| Crystal | Space group | Functional | Wavelength (dip in reflectance) [nm] | Reflectance (dip in reflectance) [%] |
|---|---|---|---|---|
| Ti2V2Co | I4/mmm | r²SCAN | 410 | 51 |
| Ca2MgAu3Zn4 | P-4m2 | r²SCAN | 700 | 75 |
| SrCu2GaSi | Imm2 | r²SCAN | 630 | 50 |
| BaGaAs | C2/m | r²SCAN+rVV10 | 660 | 34 |